{"compound": "In-Ga-Zn oxide (amorphous, 4:1:1 metal atomic ratio)", "system": "Ga atom (bonded to 4 O; 2.97 Å from the defect) at interstitial H (charge -1; as H on metal; nearest metals Zn at 1.6 Å, In at 1.9 Å, Ga at 2.8 Å, In at 2.9 Å and Ga at 3.0 Å)", "method": "HSE06 on r2SCAN geometries", "remark": "such values missed their lab check; a learned potential made the glass; usually not the lowest form at this charge; includes a lasting rearrangement of the glass; the sign means little, as η is near 1", "quadrupole interaction constant C_Q of the ⁷¹Ga nucleus [MHz]": 16.4}
{"compound": "amorphous Ga2O3", "system": "Ga atom (bonded to 6 O at 1.94 to 2.19 Å), defect-free, quenched sample 6", "method": "LAK on r2SCAN geometries", "remark": "such values missed their lab check; a learned potential made the glass", "quadrupole interaction constant C_Q of the ⁷¹Ga nucleus [MHz]": 15.9}
{"compound": "In-Ga-Zn oxide (amorphous, 1:2:1 metal atomic ratio)", "system": "Ga atom (bonded to 4 O; to 5 O without the defect; 2.32 Å from the defect) at an O vacancy (charge +2; the missing O was bonded to 1 In and 3 Ga; nearest metals In at 2.0 Å, Ga at 2.3 Å, Ga at 2.3 Å, Ga at 2.6 Å and Ga at 3.4 Å)", "method": "r2SCAN meta-GGA", "remark": "such values missed their lab check; a learned potential made the glass; includes a lasting rearrangement of the glass", "quadrupole interaction constant C_Q of the ⁷¹Ga nucleus [MHz]": -13.7, "EFG asymmetry parameter η": 0.59}
{"compound": "amorphous In-Ga-O with In:Ga = 1:1", "system": "Ga atom (bonded to 4 O; to 5 O without the defect; 2.65 Å from the defect) at an O vacancy with one H 3.2 Å away (charge -1; as H on metal; the missing O was bonded to 3 In and 1 Ga; the metals nearest to the vacant site are Ga at 1.7 Å, In at 1.8 Å, In at 2.5 Å, Ga at 3.6 Å and Ga at 3.7 Å)", "method": "r2SCAN meta-GGA", "remark": "such values missed their lab check; a learned potential made the glass; metals trap two of the electrons, and in HSE06 such forms are almost never as stable as charge +1", "quadrupole interaction constant C_Q of the ⁷¹Ga nucleus [MHz]": 26.5, "EFG asymmetry parameter η": 0.56}
{"compound": "amorphous Ga-Zn oxide (Ga:Zn = 1:2)", "system": "Ga atom (bonded to 4 O at 1.81 to 1.87 Å), defect-free, quenched sample 3", "method": "LAK on r2SCAN geometries", "remark": "such values missed their lab check; a learned potential made the glass", "quadrupole interaction constant C_Q of the ⁷¹Ga nucleus [MHz]": -14.6}
{"compound": "amorphous In-Ga-Zn oxide (In:Ga:Zn = 1:1:2)", "system": "Ga atom (bonded to 4 O; 3.74 Å from the defect) at an O vacancy (charge 0; the missing O was bonded to 1 Ga and 3 Zn; nearest metals Ga at 1.4 Å, Zn at 1.7 Å, Zn at 1.7 Å, Zn at 2.3 Å and Zn at 3.3 Å)", "method": "LAK on r2SCAN geometries", "remark": "such values missed their lab check; a learned potential made the glass", "quadrupole interaction constant C_Q of the ⁷¹Ga nucleus [MHz]": 21.9}
{"compound": "amorphous In-Ga-O with In:Ga = 1:5", "system": "Ga atom (bonded to 4 O at 1.77 to 1.87 Å), defect-free, quenched sample 6", "method": "r2SCAN with semicore states", "remark": "such values missed their lab check; a learned potential made the glass", "quadrupole interaction constant C_Q of the ⁷¹Ga nucleus [MHz]": -16.1}
{"compound": "low-density amorphous structure of InGaZnO4 at 4.75 grams per cubic centimetre", "system": "Ga atom (bonded to 4 O; 3.92 Å from the defect) at interstitial H (charge -1; as a hydroxyl; nearest metals Zn at 2.6 Å, Zn at 2.7 Å, In at 3.0 Å, Ga at 3.5 Å and In at 3.8 Å)", "method": "r2SCAN meta-GGA", "remark": "such values missed their lab check; a learned potential made the glass; the structure isn't a minimum in HSE06; metals trap two of the electrons, and in HSE06 such forms are almost never as stable as charge +1; includes a lasting rearrangement of the glass; the sign means little, as η is near 1", "quadrupole interaction constant C_Q of the ⁷¹Ga nucleus [MHz]": -11.8, "EFG asymmetry parameter η": 0.99}